First-principles data

optB88-vdW predicts that a sheet of ZrSnS2Se2 (-2% uniaxial strain along a shortest lattice vector) has a uniaxial stress, positive in tension of -1.516 N/m.
PBE predicts that a sheet of TiSnSSe3 (+2% uniaxial strain along a shortest lattice vector) has a uniaxial stress, positive in tension of 1.152 N/m.
PBEsol predicts that a nanosheet of HfSe8Sn2Zr (uniaxial strain εxx = -1.2%, x ∥ shortest lattice vector) has a uniaxial stress, positive in tension of -0.634 N/m.
PBE gives a nanosheet of MoS3 (uniaxial strain εxx = +0.75%, x ∥ shortest lattice vector) a uniaxial stress, positive in tension of 0.289 N/m.